First-principles data

Crystal, Symmetry, Method, Result
HfW2Be3, P6/mmm, PBE, cell volume per atom 14.2 Å3/atom
Hg3(AsF6)2, "C2/m, no. 12", r2SCAN+D4, formation energy -2.01 eV/atom